Simulation summary

| Crystal | Space group | Method | Result |
|---|---|---|---|
| MnCo3 | P4/mmm | r²SCAN | density 8.35 g/cm^3; E_compound − E_competing phases -12 meV/atom; cohesive energy 4.48 eV/atom; DOS at the Fermi level 0.47 per eV per atom |
| AcPaO4 | R-3m, no. 166 | HSE | calculated band-gap energy 4.85 eV |